Calculated properties

| Formula | Case | Functional | Remark | Result |
|---|---|---|---|---|
| bare Mo(110) | reaction Mo(NMe2)4 → C8H23MoN4* + H* (by C-H scission; Mo(NMe2)4 = tetrakis(dimethylamido)molybdenum) at a full inhibitor layer of bis(dimethylamino)dimethylsilane (bound by SiMe2(NMe2)2 → SiC6H17N2* + ½ H2; 2.0 per nm²), 1.54 nm² cell | r²SCAN+rVV10 | not checked against measurements; a product has no bond to the surface, and might desorb; the inhibitors move aside, over an unknown barrier | ΔEr for forming the adsorbed products from the non-interacting reactants 0.04 eV |
| atomic C adsorbed on Si-terminated MnP-type RhSi(011) (axes b < a < c) | - | r²SCAN+rVV10//rev-vdW-DF2 | the same calculation in rev-vdW-DF2 missed its lab check | formation energy relative to CH4(g) and H2(g) 3.09 eV |
| amorphous In-Ga-Zn-O (In:Ga:Zn = 1:3:6) | Zn atom (bonded to 3 O and 1 H; to 4 O without the defect; 1.70 Å from the defect) at interstitial H (charge -1; as H on metal; nearest metals Zn at 1.7 Å, Zn at 1.7 Å, Ga at 2.6 Å, Zn at 2.7 Å and Ga at 3.0 Å) | DFT (r2SCAN) | not checked against measurements; a learned potential made the glass; usually not the lowest form at this charge; without the cell's charged background, about 0.2 eV higher per unit of positive charge; with the core hole its sign may differ | initial-state Zn 1s binding energy relative to the average for zinc in the defect-free film 0.19 eV; initial-state contribution to the Zn 1s binding energy shift, referenced to the same atom with no defect present -0.16 eV |
| amorphous InGaZnO4 of low density (5.24 g/cm³) | Ga atom (bonded to 4 O at 1.79 to 1.91 Å), defect-free, quenched sample 8 | LAK on r²SCAN geometries | such values missed their lab check; a learned potential made the glass | ⁷¹Ga quadrupole coupling C_Q (eQV_zz/h) -22.1 MHz |
| F segregated to the coincidence interface between Rh(111) and TiN(001) | one solute atom per 1.00 nm², matched at 16:11 surface cells, rotated by 4.3°, TiN strained by 2.4% and -0.8% | RPBE | not checked against measurements; an idealized interface, with no sites tried inside the TiN | E_seg at the most favorable segregation site, relative to a substitutional site in bulk Rh (negative if bound) -2.42 eV |
| the gas-phase ion-pair formation e⁻ + SnCl4(OH2) → SnCl3(OH2)⁺ + Cl⁻ + e⁻ | - | r²SCAN-D4//ωB97X-D3(BJ) | not checked against measurements | thermodynamic threshold energy at 0 K 7.29 eV |
| indium zinc oxide (amorphous, 5 In per 1 Zn) | O atom (bonded to 3 In; 2.83 Å from the defect) at an O vacancy (charge 0; the missing O was bonded to 3 In and 1 Zn; nearest metals In at 1.8 Å, Zn at 2.4 Å, In at 2.6 Å, In at 2.7 Å and In at 3.0 Å) | HSE06 on r²SCAN geometries | such values missed their lab check; a learned potential made the glass; it may ionize in a larger cell | NQCC C_Q for ¹⁷O 5.23 MHz |
| Al in place of one Ti atom 4.7 Å below the Si-terminated C54-TiSi2(111) surface | axes a < b < c | RPBE on rescaled rev-vdW-DF2 geometries | the same calculation in rev-vdW-DF2 missed its lab check on pure metals; the clean surface is partly reconstructed | Al-for-Ti substitution energy vs. solid aluminum and titanium 2.85 eV |
| AlCl3 on an otherwise clean Rh(111) surface | coverage 1.01 per nm², reacted: split into AlCl2 (on Rh) and Cl (on Rh), 1 Al-Cl bond opened | vdW-DF2 | the same calculation in r2SCAN+rVV10 missed its lab check; counts from the monomer, though the vapour can be largely dimers; other products may be lower | E_ads for reactive adsorption from the gas phase (negative if exothermic) -1.31 eV |
| surface-fluorinated α-Al2O3(0001), 15.3 F nm⁻² | ligand transfer F* + TiCl4 → Cl* + TiFCl3, which hands Cl to a top Al atom (originally bonded to 3 O and 3 F), 1.37 nm² cell | ωB97M-V//r²SCAN+rVV10 | not checked against measurements; a surface atom is also pulled from its site; the product has a lower form | energy change of reaction, separated reactants to products after desorption 2.80 eV; energy to desorb the gaseous product 1.48 eV |
| wurtzite aluminum nitride | Tc-on-Al substitution, in its lowest form at each charge | hybrid DFT (HSE06) | not checked against measurements | lowest principal value of the elastic dipole tensor for q = +2, EF = E_VBM (positive = expansive) 0.9 eV; P2 (principal elastic dipole components ordered P1 ≤ P2 ≤ P3, positive = expansive), q = +2, EF = E_VBM 0.9 eV; largest eigenvalue of the defect force-dipole tensor at charge +2, with the Fermi level at the valence band edge (positive when the defect expands the lattice) 14.2 eV |
| uncovered amorphous HfO2 surface | ligand transfer O* + TiF4 → O-TiF3* + F*, which hands F to a top Hf atom (originally bonded to 5 O), 1.19 nm² cell | rev-vdW-DF2//r²SCAN+rVV10 | not checked against measurements; a higher saddle may lie on the way; a ligand has nearly transferred in the adsorbed state; one patch of a glass that a learned potential made | E(TS) − E(adsorbed state) 0.89 eV |
| O vacancy in the vicinity of the a-InGaZn4O7/a-Al2O3 interface | 5.0 Å into the amorphous InGaZn4O7 from interface 2, at a site bonded to 1 Ga + 3 In + 1 Zn, Fermi level at the VBM of amorphous InGaZn4O7, against O2 molecules | HISS | one site in one model; not converged with the cell's size; a lower structure may be missing; not checked against measurements | formation energy of the defect with charge q = +2 -2.57 eV |
| CuAu-ordered AlGaAs2 | Ru-on-Al substitution, an ordered alloy | DD-RSH-CAM | - | nearest-neighbor Ru-As distance (charge state +1) 2.35 Å; Ru displacement from the ideal lattice site, charge state +1 0.04 Å; nearest-neighbor Ru-As distance (charge state 0) 2.37 Å; Ru displacement from the ideal lattice site, charge state 0 0.09 Å; nearest-neighbor Ru-As distance (charge state -1) 2.39 Å; Ru displacement from the ideal lattice site, charge state -1 0.03 Å |
| Ge interstitial in a-Si3N4 | mean over cells' lowest sites | DFT (r2SCAN) | not checked against measurements; a learned potential made the glass; the guest binds to a flaw of the glass in some cells | (0/2+) CTL above the VBM 1.24 eV |
| the reactant complex of the gas-phase ligand exchange RuF5 + Si2H6 → RuHF4 + SiH3SiH2F | quartet | r²SCAN-D4//ωB97X-D3(BJ) | not checked against measurements | H − H(separated reactants) at 298 K -85.6 kJ mol⁻¹ |